When tetragonal LiPrP (space group P4/nmm, no. 129) is calculated with r2SCAN+rVV10, the calculated density is 4.97 g/cm^3, the energy relative to competing phases is 7 meV/atom and the total DOS at the Fermi energy is 0.34 per eV per atom.
We ran r2SCAN+rVV10 on thortveitite-type In2Si2O7 and found that its calculated density is 5.04 g/cm^3, its energy relative to competing phases is -27 meV/atom and its cohesive energy E_c is 5.70 eV per atom. Experimentally, it has a density of 5112 kg/m³.
When tetragonal Ga2GeTe (space group I-42d, no. 122) is calculated with r2SCAN+rVV10, the calculated density is 5.38 g/cm^3, the energy relative to competing phases is -15 meV/atom and the cohesive energy E_c is 3.37 eV per atom.
We ran r2SCAN meta-GGA on triclinic YTi53C27N27 (space group P1, no. 1) and found that its calculated density is 5.17 g/cm^3, its energy relative to competing phases is 28 meV/atom, its cohesive energy E_c is 6.92 eV per atom and its total DOS at the Fermi energy is 0.32 per eV per atom.
When monoclinic Ag2CdSnSeS3 (space group Cm, no. 8) is calculated with r2SCAN+rVV10, the calculated density is 5.18 g/cm^3, the energy relative to competing phases is 23 meV/atom and the cohesive energy E_c is 3.28 eV per atom.
We ran r2SCAN+rVV10 on monoclinic KSbO2 (space group C2/c, no. 15) and found that its calculated density is 4.42 g/cm^3, its energy relative to competing phases is -36 meV/atom and its cohesive energy E_c is 4.03 eV per atom.
We ran r2SCAN meta-GGA on triclinic K2ZnGeH(SH)S3 (space group P-1, no. 2) and found that its calculated density is 2.58 g/cm^3, its energy relative to competing phases is 23 meV/atom and its cohesive energy E_c is 3.19 eV per atom.
When monoclinic ScNb2O6 (space group P2_1/c, no. 14) is calculated with r2SCAN meta-GGA, the calculated density is 5.06 g/cm^3, the energy relative to competing phases is 41 meV/atom and the cohesive energy E_c is 6.88 eV per atom.
We ran r2SCAN meta-GGA on rhombohedral SmBi3O6 (space group R3, no. 146) and found that its calculated density is 8.94 g/cm^3 and its energy relative to competing phases is 54 meV/atom.
When tetragonal CdZnSi2P4 (space group I-4, no. 82) is calculated with r2SCAN meta-GGA, the calculated density is 3.70 g/cm^3, the energy relative to competing phases is 14 meV/atom and the cohesive energy E_c is 3.51 eV per atom.
When tetragonal UZr4N5 (space group I4/m, no. 87) is calculated with r2SCAN meta-GGA, the calculated density is 8.93 g/cm^3, the energy relative to competing phases is 27 meV/atom, the cohesive energy E_c is 7.08 eV per atom and the total DOS at the Fermi energy is 0.39 per eV per atom.
We ran DFT-LDA on hexagonal Nb3Te4 (space group P6_3/m, no. 176) and found that its calculated density is 7.56 g/cm^3, its energy relative to competing phases is -27 meV/atom and its total DOS at the Fermi energy is 0.52 per eV per atom.
When OsPdSb6 (space group Pn-3) is calculated with r2SCAN meta-GGA, the calculated density is 8.26 g/cm^3, the energy relative to competing phases is -59 meV/atom, the cohesive energy E_c is 3.65 eV per atom and the total DOS at the Fermi energy is 0.01 per eV per atom.
We ran r2SCAN+U on monoclinic GdY3Fe4O12 (space group Pm, no. 6) and found that its calculated density is 6.14 g/cm^3 and its energy relative to competing phases is 1 meV/atom.
When orthorhombic Ta4NbOs3 (space group Pmmm, no. 47) is calculated with r2SCAN meta-GGA, the calculated density is 17.65 g/cm^3, the energy relative to competing phases is 47 meV/atom, the cohesive energy E_c is 8.19 eV per atom and the total DOS at the Fermi energy is 0.42 per eV per atom.
We ran rev-vdW-DF2 on (NS2)7(NTeS)(AsF6)8 (space group Cm) and found that its calculated density is 2.87 g/cm^3 and its energy relative to competing phases is 101 meV/atom.